Relaxed structures from a DFT study of an In dangling bond (backed by two P and one O) near the interface of Al2O3 on In-terminated InP(001)

They can include metastable forms and reference structures, such as a clean host or a free molecule. Learned potentials proposed many of the starting structures, and made any amorphous part.

A reaction's end (Al58H2In56O98P48, charge +1, net moment 1 μB), relaxed in r2SCAN:
262
Lattice="11.8136 0 0 0 11.8136 0 0.3338 0.4991 31.6408" pbc="T T T"
In 0.515 0.141 0.056
In 8.985 3.04 0.121
O 7.888 10.857 0.104
In 2.755 3.302 0.2
In 11.507 6.285 0.152
In 6.057 0.044 0.412
In 8.919 9.23 0.881
In 2.94 9.083 0.994
P 4.516 4.756 1.536
P 7.409 1.779 1.691
P 10.282 4.639 1.683
P 1.547 1.718 1.818
P 1.355 7.405 1.836
P 7.314 7.489 1.758
P 10.644 10.78 1.844
P 4.552 10.641 2.037
In 5.895 3.283 3.127
In 8.965 0.309 3.183
In 11.819 3.201 3.172
In 3.065 6.072 3.206
In 8.85 6.094 3.236
In 0.045 9.111 3.296
In 2.975 0.333 3.378
In 5.981 8.991 3.357
P 4.542 1.788 4.735
P 10.366 1.778 4.738
P 1.543 4.625 4.679
P 7.381 4.646 4.729
P 10.361 7.585 4.704
P 7.504 10.577 4.676
P 4.421 7.586 4.774
P 1.549 10.56 4.784
In 6.003 0.234 6.165
In 11.842 0.256 6.185
In 3.006 3.195 6.213
In 8.883 3.211 6.221
In 0.074 6.13 6.16
In 5.946 6.132 6.224
In 8.929 9.094 6.194
In 3.005 9.102 6.266
P 1.527 1.712 7.675
P 7.438 1.706 7.695
P 4.47 4.665 7.701
P 10.395 4.681 7.668
P 1.512 7.608 7.689
P 7.432 7.634 7.671
P 4.513 10.595 7.678
P 10.389 10.576 7.675
In 8.925 6.165 9.149
In 3.01 0.242 9.159
In 8.922 0.233 9.17
In 5.959 3.192 9.169
In 11.862 3.193 9.155
In 2.999 6.144 9.171
In 5.964 9.105 9.17
In 11.852 9.097 9.162
P 4.475 1.726 10.638
P 10.403 1.709 10.641
P 1.504 4.689 10.636
P 7.447 4.689 10.621
P 4.495 7.604 10.635
P 1.509 10.586 10.626
P 7.445 10.571 10.643
P 10.396 7.617 10.651
In 5.988 0.271 12.111
In 2.988 3.216 12.1
In 8.937 3.223 12.097
In 5.99 6.152 12.146
In 2.967 9.067 12.068
In 8.911 9.085 12.129
In 11.86 0.231 12.16
In 11.86 6.144 12.166
P 4.467 10.548 13.468
P 1.498 1.787 13.587
P 7.464 1.776 13.565
P 10.396 4.649 13.639
P 4.484 4.662 13.581
P 1.518 7.645 13.626
P 7.496 7.59 13.642
P 10.351 10.56 13.618
In 3.035 0.254 14.912
In 5.991 9.178 14.975
In 8.917 0.307 15.081
In 5.946 3.186 15.083
In 3.004 6.124 15.06
In 11.767 9.036 15.134
In 11.837 3.192 15.194
In 8.953 6.084 15.189
P 4.639 1.474 16.446
P 4.611 7.593 16.44
P 1.415 10.748 16.366
P 7.276 10.778 16.466
P 7.429 4.58 16.646
P 1.564 4.703 16.594
P 10.404 1.648 16.672
P 10.493 7.458 16.744
In 2.974 9.127 17.456
In 8.819 9.13 17.559
In 3.036 2.928 17.666
In 6.317 6.439 17.974
In 0.329 0.413 18.201
In 8.836 2.989 18.191
O 1.478 7.965 18.347
In 6.029 0.349 18.482
In 0.497 6.161 18.489
O 7.285 8.122 18.6
O 1.489 2.027 18.78
O 7.763 1.401 19.148
O 4.423 3.312 19.151
H 9.601 4.081 19.29
O 2.642 10.162 19.302
O 8.59 10.256 19.361
O 4.28 0.681 19.749
O 3.32 5.977 19.663
Al 1.279 9.006 19.741
O 5.601 10.253 19.801
O 0.665 4.584 19.916
Al 7.109 9.302 19.927
Al 4.553 4.819 19.998
O 6.027 5.826 19.965
O 11.378 9.336 19.974
O 11.516 11.781 20.119
Al 1.08 2.904 20.244
Al 10.066 10.663 20.334
Al 3.94 10.846 20.325
O 11.697 6.936 20.619
Al 4.339 2.225 20.749
Al 7.92 1.411 20.965
O 11.361 2.462 20.998
O 6.207 2.167 21.121
Al 3.032 6.795 21.144
O 2.226 8.321 21.086
O 2.557 2.918 21.225
O 9.485 0.446 21.339
Al 0.392 5.484 21.404
O 7.11 8.234 21.384
Al 6.152 6.713 21.542
Al 10.92 8.33 21.49
O 4.706 4.007 21.583
O 9.524 9.54 21.603
O 8.484 3.055 21.696
Al 11.326 0.804 21.821
O 3.143 10.632 21.983
Al 10.209 3.251 22.133
Al 6.644 3.667 22.125
O 2.059 5.635 22.135
O 4.487 6.893 22.134
O 7.252 11.94 22.136
O 4.226 1.153 22.339
O 10.868 4.88 22.402
O 1.2 0.894 22.549
Al 3.015 4.061 22.592
O 6.865 5.432 22.551
O 9.817 7.378 22.623
Al 2.117 9.241 22.62
Al 8.425 8.563 22.68
O 0.297 9.053 22.664
Al 5.9 1.053 22.815
Al 8.898 11.512 23.018
Al 2.809 12.11 23.002
O 10.793 11.459 23.221
O 10.924 2.276 23.435
O 6.434 2.666 23.572
Al 10.184 6.016 23.651
O 1.558 3.711 23.762
O 2.836 8.087 23.783
O 4.097 4.726 23.874
O 8.495 9.976 23.862
Al 0.991 2.023 23.961
Al 3.767 6.545 23.98
O 7.563 7.698 24.02
Al 11.725 10.212 23.976
O 8.752 1.114 24.156
O 1.744 10.324 24.228
Al 7.154 6.013 24.252
O 8.867 5.186 24.445
O 2.74 1.211 24.546
O 6.081 0.423 24.585
O 11.665 6.35 24.59
Al 7.25 1.736 24.809
O 5.273 6.837 24.85
Al 1.125 5.091 24.869
Al 10.226 1.627 25.095
Al 2.358 8.964 25.249
Al 8.129 8.948 25.292
O 12.013 1.418 25.413
Al 4.984 4.514 25.384
O 6.719 4.747 25.418
O 2.561 5.942 25.385
O 10.95 9.553 25.409
O 6.321 9.559 25.581
O 9.4 7.581 25.753
Al 8.452 4.124 25.895
Al 11.32 7.756 25.871
O 10.149 3.309 25.972
Al 5.371 8.157 26.046
Al 3.648 1.368 26.062
O 4.569 2.932 26.132
Al 6.038 11.231 26.054
O 7.757 2.495 26.258
O 1.202 8.306 26.382
O 3.692 8.736 26.36
O 9.684 0.459 26.486
O 0.996 4.265 26.451
O 4.524 11.789 26.748
O 8.55 9.716 26.9
Al 10.227 10.512 26.881
Al 0.715 0.961 26.994
O 4.463 5.3 27.002
Al 2.583 5.069 27.14
Al 11.365 3.578 27.237
O 11.058 6.521 27.192
Al 9.293 6.635 27.235
O 6.531 7.446 27.24
O 12.029 11.159 27.233
O 2.354 1.422 27.31
O 8.61 5.039 27.438
O 6.897 12.076 27.404
Al 8.383 1.281 27.591
Al 2.565 8.069 27.744
Al 4.783 3.624 27.893
O 11.51 1.984 28.047
O 1.898 6.407 28.107
Al 5.525 6.311 28.254
Al 7.633 8.85 28.256
O 3.041 3.776 28.374
O 10.781 9.416 28.418
Al 12.056 6.121 28.549
O 4.127 7.528 28.536
Al 5.353 12.143 28.528
O 4.86 2.054 28.626
O 6.129 4.612 28.642
O 6.065 9.68 28.626
O 8.817 7.465 28.661
O 8.547 2.668 28.771
O 11.637 4.42 28.819
Al 0.385 10.351 28.765
Al 3.042 1.903 28.936
Al 7.859 4.247 28.903
O 1.975 9.507 28.854
O 9.192 12.111 29.03
O 3.658 11.932 29.34
Al 10.639 1.209 29.413
Al 5.147 8.543 29.562
Al 9.993 8.388 29.675
O 11.455 7.105 29.8
O 8.453 9.531 29.777
O 6.101 7.084 29.92
O 11.781 11.701 29.893
Al 2.996 10.487 29.969
Al 8.022 11.202 29.988
O 6.423 12.017 30.012
O 1.732 2.151 30.156
Al 0.552 3.488 30.165
O 8.111 4.834 30.608
O 10.904 2.468 30.727
O 4.151 9.359 30.712
H 4.303 2.993 30.88
O 1.266 4.735 31.192
O 10.365 8.429 31.432
O 2.099 10.827 31.437
In 6.791 6.212 31.63

A reaction's end (Al58H2In56O98P48, charge +1, net moment 1 μB), relaxed in r2SCAN:
262
Lattice="11.8136 0 0 0 11.8136 0 0.3338 0.4991 31.6408" pbc="T T T"
In 0.498 0.131 0.064
In 11.403 6.374 0.143
O 7.919 10.856 0.105
In 8.979 3.062 0.151
In 6.092 0.013 0.47
In 2.938 9.081 1.029
In 8.944 9.268 0.952
H 2.458 2.504 1.265
P 4.527 4.598 1.305
P 7.447 1.76 1.704
P 10.287 4.662 1.682
P 1.353 7.374 1.798
P 7.343 7.502 1.763
P 1.506 1.648 1.88
P 10.692 10.796 1.884
P 4.561 10.623 2.058
In 5.902 3.259 3.095
In 3.114 5.965 3.052
In 8.992 0.309 3.226
In 11.824 3.259 3.21
In 8.846 6.088 3.263
In 0.074 9.076 3.314
In 3.001 0.285 3.448
In 5.993 8.969 3.385
P 4.564 1.782 4.733
P 10.4 1.784 4.743
P 1.6 4.634 4.654
P 7.375 4.62 4.716
P 4.41 7.506 4.699
P 10.374 7.569 4.708
P 7.522 10.562 4.679
P 1.557 10.523 4.806
In 6.019 0.218 6.171
In 11.857 0.241 6.203
In 3.021 3.182 6.213
In 8.891 3.199 6.223
In 0.104 6.119 6.152
In 5.941 6.11 6.209
In 3.032 9.037 6.244
In 8.942 9.077 6.205
P 1.545 1.698 7.672
P 7.452 1.69 7.692
P 4.481 4.648 7.699
P 10.416 4.669 7.651
P 1.531 7.584 7.69
P 7.433 7.609 7.655
P 4.524 10.557 7.653
P 10.4 10.561 7.677
In 3.026 0.211 9.141
In 11.871 3.175 9.149
In 8.936 6.147 9.132
In 8.931 0.215 9.172
In 5.969 3.174 9.165
In 3.012 6.12 9.173
In 5.976 9.083 9.16
In 11.868 9.079 9.156
P 4.486 1.7 10.626
P 10.414 1.691 10.638
P 1.513 4.667 10.634
P 7.461 4.671 10.611
P 4.507 7.586 10.632
P 10.404 7.599 10.639
P 7.452 10.55 10.638
P 1.523 10.567 10.619
In 5.995 0.25 12.099
In 11.871 0.211 12.149
In 2.996 3.189 12.084
In 8.944 3.204 12.086
In 6.001 6.131 12.133
In 2.978 9.048 12.057
In 8.919 9.063 12.115
In 11.866 6.126 12.151
P 4.474 10.529 13.466
P 1.509 1.765 13.584
P 7.47 1.756 13.559
P 4.492 4.64 13.57
P 10.403 4.631 13.631
P 1.524 7.628 13.618
P 7.503 7.571 13.638
P 10.358 10.539 13.61
In 3.041 12.044 14.901
In 3.011 6.105 15.038
In 5.996 9.157 14.963
In 8.922 0.284 15.061
In 5.949 3.164 15.066
In 11.774 9.018 15.117
In 11.845 3.175 15.174
In 8.957 6.061 15.172
P 4.637 1.46 16.447
P 4.612 7.573 16.435
P 1.42 10.727 16.366
P 7.283 10.757 16.462
P 7.43 4.56 16.638
P 1.569 4.688 16.583
P 10.405 1.632 16.66
P 10.494 7.438 16.739
In 2.973 9.105 17.451
In 8.817 9.109 17.541
In 3.037 2.918 17.649
In 6.321 6.419 17.958
In 0.329 0.409 18.18
In 8.834 2.969 18.168
In 0.473 6.15 18.447
O 1.486 7.939 18.361
In 6.025 0.335 18.454
O 7.288 8.098 18.598
O 1.492 2.017 18.781
O 7.748 1.392 19.151
O 4.412 3.299 19.161
H 9.593 4.036 19.3
O 2.644 10.143 19.308
O 8.591 10.234 19.36
O 3.33 5.972 19.668
Al 1.282 8.989 19.742
O 4.288 0.667 19.768
O 5.597 10.232 19.803
O 0.663 4.588 19.909
Al 7.107 9.287 19.91
Al 4.556 4.809 19.994
O 6.032 5.813 19.967
O 11.385 9.333 19.984
O 11.511 11.777 20.109
Al 1.08 2.908 20.232
Al 10.065 10.651 20.32
Al 3.942 10.83 20.323
O 11.699 6.943 20.636
Al 4.331 2.218 20.744
Al 7.913 1.411 20.959
O 11.37 2.457 21.008
O 6.2 2.169 21.135
Al 3.034 6.793 21.137
O 2.229 8.32 21.101
O 2.547 2.919 21.231
O 9.482 0.446 21.339
Al 0.396 5.487 21.394
O 7.113 8.228 21.382
Al 6.152 6.709 21.531
Al 10.925 8.333 21.496
O 4.7 4.014 21.593
O 9.532 9.548 21.614
O 8.48 3.053 21.705
Al 11.332 0.786 21.792
O 3.145 10.637 21.997
Al 10.209 3.248 22.127
Al 6.642 3.671 22.123
O 2.063 5.639 22.144
O 4.487 6.896 22.142
O 7.25 11.953 22.153
O 4.216 1.175 22.36
O 10.871 4.878 22.397
O 1.195 0.892 22.562
Al 3.018 4.06 22.587
O 6.864 5.436 22.555
O 9.812 7.383 22.635
Al 2.119 9.246 22.625
Al 8.421 8.567 22.674
O 0.299 9.057 22.678
Al 5.894 1.072 22.814
Al 8.899 11.517 23.009
Al 2.808 12.118 23.011
O 10.795 11.474 23.228
O 10.92 2.302 23.455
O 6.431 2.682 23.583
Al 10.189 6.01 23.639
O 1.56 3.716 23.773
O 2.837 8.096 23.799
O 4.079 4.731 23.893
Al 3.77 6.555 23.95
O 8.486 9.983 23.856
Al 0.969 2.037 23.951
O 7.542 7.707 24.023
Al 11.726 10.222 23.976
O 8.755 1.111 24.164
Al 7.168 6.013 24.245
O 1.741 10.327 24.248
O 8.868 5.194 24.449
O 6.066 0.449 24.607
O 2.736 1.214 24.568
O 11.663 6.345 24.595
Al 7.257 1.743 24.802
Al 1.128 5.091 24.87
O 5.247 6.832 24.867
Al 10.228 1.637 25.091
Al 2.346 8.964 25.264
Al 8.11 8.964 25.278
O 12.018 1.454 25.43
Al 4.976 4.563 25.401
O 6.715 4.766 25.43
O 2.551 5.963 25.409
O 10.952 9.563 25.412
O 6.289 9.586 25.574
O 9.391 7.603 25.748
Al 8.449 4.133 25.899
Al 11.308 7.76 25.864
O 10.145 3.32 25.974
Al 5.349 8.177 26.029
Al 3.638 1.4 26.072
Al 6.023 11.257 26.074
O 4.531 2.979 26.201
O 7.752 2.503 26.256
O 1.193 8.298 26.403
O 3.674 8.74 26.394
O 9.692 0.474 26.497
O 1.03 4.267 26.474
O 4.516 11.841 26.786
O 8.521 9.748 26.875
Al 10.215 10.523 26.867
Al 0.724 0.978 27
O 4.453 5.324 27.03
Al 2.575 5.144 27.121
Al 11.368 3.573 27.222
O 11.048 6.523 27.182
Al 9.284 6.653 27.224
O 6.499 7.479 27.232
O 12.066 11.167 27.219
O 2.353 1.506 27.344
O 8.6 5.059 27.434
O 6.884 12.105 27.433
Al 8.384 1.296 27.593
Al 2.539 8.086 27.767
Al 4.793 3.639 27.93
O 11.519 1.99 28.06
O 1.864 6.413 28.179
Al 7.59 8.884 28.225
Al 5.545 6.336 28.262
O 10.747 9.467 28.399
O 3.07 3.938 28.556
Al 11.99 6.117 28.578
O 4.093 7.508 28.589
O 8.783 7.502 28.626
O 6 9.712 28.589
Al 5.353 12.147 28.562
O 4.806 2.089 28.741
O 6.14 4.625 28.654
O 8.55 2.683 28.764
O 11.576 4.409 28.793
Al 0.372 10.365 28.755
Al 7.885 4.268 28.91
O 1.95 9.499 28.877
Al 3.019 1.812 28.999
O 9.186 12.129 29.039
Al 10.631 1.22 29.417
O 3.634 11.903 29.352
Al 9.938 8.439 29.648
Al 5.142 8.561 29.568
O 8.395 9.557 29.735
O 11.358 7.143 29.774
O 6.133 7.122 29.903
O 11.795 11.722 29.879
Al 2.977 10.46 29.999
Al 8.02 11.225 29.999
O 6.411 12.023 30.048
O 1.762 2.21 30.197
Al 0.503 3.486 30.158
O 8.147 4.861 30.6
In 3.154 5.094 30.556
O 10.902 2.464 30.74
O 4.143 9.35 30.731
O 1.119 4.918 31.002
O 10.348 8.532 31.395
O 2.095 10.828 31.459
In 6.821 6.245 31.635

A reaction's end (Al58H2In56O98P48, charge +1, net moment 1 μB), relaxed in HSE06:
262
Lattice="11.8136 0 0 0 11.8136 0 0.3338 0.4991 31.6408" pbc="T T T"
In 6.433 5.709 0.002
In 0.519 0.137 0.057
In 8.978 3.052 0.135
O 7.868 10.823 0.102
In 2.741 3.315 0.221
In 11.491 6.301 0.163
In 6.066 0.026 0.426
In 8.916 9.222 0.885
In 2.934 9.087 0.976
P 4.516 4.743 1.563
P 7.416 1.767 1.7
P 10.285 4.643 1.693
P 1.541 1.71 1.822
P 1.357 7.415 1.842
P 7.317 7.478 1.771
P 10.637 10.77 1.852
P 4.547 10.63 2.04
In 5.902 3.267 3.139
In 8.967 0.301 3.196
In 11.818 3.197 3.177
In 3.061 6.074 3.212
In 8.85 6.089 3.248
In 0.042 9.11 3.307
In 2.975 0.327 3.378
In 5.979 8.985 3.359
P 4.536 1.78 4.741
P 10.367 1.774 4.744
P 1.539 4.625 4.682
P 7.382 4.639 4.737
P 10.36 7.583 4.713
P 7.498 10.572 4.682
P 4.422 7.583 4.779
P 1.548 10.56 4.788
In 5.998 0.229 6.169
In 11.843 0.255 6.191
In 3.003 3.194 6.212
In 8.884 3.205 6.225
In 0.071 6.127 6.165
In 5.944 6.127 6.226
In 8.925 9.092 6.198
In 3.003 9.099 6.266
P 1.525 1.713 7.677
P 7.435 1.703 7.695
P 4.467 4.663 7.7
P 10.394 4.678 7.67
P 1.512 7.606 7.69
P 7.43 7.629 7.673
P 4.509 10.591 7.68
P 10.387 10.575 7.675
In 8.922 6.16 9.149
In 3.007 0.24 9.158
In 8.92 0.231 9.17
In 5.957 3.19 9.167
In 11.861 3.192 9.156
In 2.998 6.142 9.171
In 5.962 9.101 9.169
In 11.851 9.096 9.161
P 4.473 1.725 10.634
P 10.399 1.709 10.638
P 1.504 4.688 10.635
P 7.443 4.686 10.619
P 4.492 7.604 10.634
P 10.393 7.616 10.646
P 1.507 10.584 10.623
P 7.442 10.569 10.64
In 5.983 0.269 12.106
In 2.986 3.212 12.098
In 8.933 3.219 12.096
In 5.986 6.15 12.141
In 2.966 9.068 12.068
In 8.908 9.083 12.124
In 11.859 0.233 12.154
In 11.859 6.147 12.16
P 4.462 10.552 13.467
P 1.498 1.783 13.585
P 7.457 1.772 13.559
P 4.481 4.659 13.574
P 10.393 4.653 13.627
P 1.516 7.645 13.621
P 7.49 7.591 13.635
P 10.35 10.56 13.606
In 3.032 0.253 14.918
In 5.984 9.177 14.968
In 8.909 0.296 15.067
In 5.943 3.185 15.077
In 3.003 6.121 15.051
In 11.766 9.045 15.123
In 11.835 3.2 15.178
In 8.955 6.089 15.178
P 4.639 1.478 16.446
P 4.604 7.593 16.431
P 1.409 10.751 16.372
P 7.273 10.772 16.458
P 10.393 1.657 16.642
P 7.426 4.588 16.631
P 1.566 4.698 16.587
P 10.495 7.464 16.726
In 2.96 9.118 17.449
In 8.806 9.115 17.543
In 3.035 2.925 17.67
In 6.308 6.435 17.97
In 0.304 0.442 18.179
In 8.816 2.975 18.169
O 1.476 7.959 18.352
In 6.033 0.34 18.48
In 0.515 6.154 18.489
O 7.277 8.114 18.588
O 1.483 2.032 18.775
O 7.752 1.397 19.146
O 4.409 3.31 19.159
H 9.581 4.05 19.279
O 2.678 10.132 19.3
O 8.61 10.227 19.347
O 3.314 5.968 19.677
Al 1.3 8.998 19.749
O 4.298 0.673 19.75
O 5.626 10.259 19.802
O 0.659 4.578 19.915
Al 7.123 9.289 19.921
Al 4.544 4.811 20.01
O 6.014 5.822 19.955
O 11.411 9.339 20.001
O 11.498 11.787 20.084
Al 1.086 2.902 20.248
Al 10.076 10.645 20.331
Al 3.958 10.838 20.326
O 11.699 6.926 20.614
Al 4.347 2.22 20.754
Al 7.925 1.409 20.965
O 11.37 2.454 21.006
O 6.214 2.168 21.123
O 2.235 8.314 21.095
O 2.56 2.914 21.23
Al 3.031 6.784 21.157
O 9.487 0.433 21.334
Al 0.389 5.478 21.403
O 7.115 8.217 21.375
Al 6.153 6.699 21.535
Al 10.935 8.321 21.494
O 4.708 3.997 21.59
O 9.528 9.516 21.589
O 8.494 3.046 21.695
Al 11.33 0.789 21.807
O 3.146 10.632 21.979
Al 10.217 3.24 22.138
Al 6.654 3.657 22.128
O 2.053 5.626 22.139
O 4.492 6.881 22.134
O 7.263 11.947 22.142
O 4.238 1.144 22.34
O 10.869 4.872 22.405
O 1.202 0.889 22.547
O 6.872 5.423 22.544
Al 3.014 4.057 22.597
O 9.826 7.369 22.625
Al 2.124 9.239 22.622
Al 8.433 8.549 22.673
O 0.306 9.035 22.675
Al 5.911 1.052 22.82
Al 8.909 11.507 23.013
Al 2.813 12.113 22.997
O 10.806 11.44 23.197
O 10.927 2.275 23.444
O 6.452 2.655 23.571
Al 10.188 6.011 23.656
O 1.562 3.704 23.767
O 2.847 8.082 23.778
O 8.502 9.964 23.847
O 4.098 4.729 23.874
Al 0.985 2.018 23.957
Al 3.774 6.542 23.98
O 7.565 7.692 24.017
Al 11.732 10.202 23.971
O 8.773 1.097 24.162
Al 7.166 6.005 24.246
O 1.75 10.312 24.223
O 8.869 5.185 24.449
O 2.742 1.206 24.543
O 6.098 0.421 24.59
O 11.665 6.343 24.597
Al 7.271 1.725 24.802
Al 1.13 5.088 24.868
O 5.273 6.833 24.859
Al 10.228 1.637 25.112
Al 2.361 8.953 25.241
Al 8.135 8.948 25.285
O 12.014 1.423 25.417
Al 4.981 4.537 25.39
O 6.72 4.748 25.414
O 2.565 5.938 25.384
O 10.959 9.557 25.411
O 6.326 9.564 25.591
O 9.405 7.582 25.751
Al 8.453 4.127 25.904
Al 11.322 7.756 25.872
O 10.154 3.319 25.983
Al 5.374 8.158 26.05
Al 3.647 1.384 26.063
O 4.558 2.953 26.135
Al 6.044 11.239 26.066
O 7.773 2.492 26.244
O 1.207 8.305 26.375
O 3.693 8.74 26.353
O 9.689 0.467 26.502
O 0.995 4.278 26.453
O 4.535 11.815 26.751
O 8.559 9.719 26.889
Al 10.234 10.517 26.881
Al 0.711 0.973 26.999
O 4.459 5.314 27.009
Al 2.578 5.08 27.14
Al 11.37 3.59 27.243
O 11.057 6.535 27.201
Al 9.293 6.643 27.235
O 6.528 7.452 27.248
O 12.025 11.173 27.24
O 2.352 1.429 27.309
O 8.605 5.05 27.441
O 6.899 12.086 27.417
Al 8.386 1.293 27.598
Al 2.567 8.08 27.739
Al 4.772 3.64 27.893
O 11.51 1.997 28.052
O 1.898 6.421 28.107
Al 7.642 8.859 28.249
Al 5.52 6.322 28.26
O 3.032 3.787 28.368
O 10.79 9.426 28.419
O 4.128 7.545 28.53
Al 5.354 12.175 28.534
O 4.851 2.077 28.635
O 6.121 4.625 28.641
Al 12.059 6.133 28.554
O 6.083 9.68 28.641
O 8.819 7.474 28.659
O 8.53 2.684 28.76
O 11.648 4.431 28.822
O 1.976 9.525 28.845
Al 0.386 10.366 28.768
Al 3.034 1.919 28.934
Al 7.847 4.257 28.908
O 9.184 12.137 29.05
O 3.662 11.946 29.335
Al 10.639 1.222 29.419
Al 5.151 8.548 29.56
Al 9.995 8.399 29.67
O 11.462 7.109 29.812
O 8.467 9.545 29.758
O 6.077 7.078 29.939
O 11.776 11.712 29.901
Al 3.003 10.5 29.956
Al 8.011 11.205 29.981
O 6.417 12.034 30.025
O 1.719 2.15 30.151
Al 0.548 3.491 30.171
O 8.088 4.826 30.626
O 10.887 2.489 30.725
O 4.147 9.366 30.703
H 4.27 3.035 30.867
O 1.26 4.727 31.208
O 10.354 8.431 31.428
O 2.106 10.837 31.425
